DFT results

LAK on r2SCAN geometries predicts that the 6 Ga atoms in amorphous In-Ga-Zn-O (In:Ga:Zn = 5:1:6) (defect-free, quenched sample 5) (remark: such values missed their lab check; a learned potential made the glass) has a mean size of the quadrupole coupling C_Q of ⁷¹Ga (over all) of 15.1 MHz and a mean size of the quadrupole coupling C_Q of ⁷¹Ga (over the 5 bonded to 4 O) of 15.5 MHz.
r2SCAN with semicore states gives the 60 Ga atoms in amorphous gallium zinc oxide with an atomic Ga:Zn ratio of 5:1 (defect-free, quenched sample 4) (remark: such values missed their lab check; a learned potential made the glass) a mean size of the quadrupole coupling C_Q of ⁷¹Ga (over all) of 17.8 MHz, a mean size of the quadrupole coupling C_Q of ⁷¹Ga (over the 31 bonded to 4 O) of 19.4 MHz and a mean size of the quadrupole coupling C_Q of ⁷¹Ga (over the 28 bonded to 5 O) of 16.5 MHz.
LAK on r2SCAN geometries gives the 60 Ga atoms in amorphous indium gallium oxide with an atomic In:Ga ratio of 1:5 (defect-free, quenched sample 7) (remark: such values missed their lab check; a learned potential made the glass) a mean size of the quadrupole coupling C_Q of ⁷¹Ga (over all) of 17.0 MHz, a mean size of the quadrupole coupling C_Q of ⁷¹Ga (over the 26 bonded to 4 O) of 18.2 MHz, a mean size of the quadrupole coupling C_Q of ⁷¹Ga (over the 29 bonded to 5 O) of 16.4 MHz and a mean size of the quadrupole coupling C_Q of ⁷¹Ga (over the 5 bonded to 6 O) of 14.8 MHz.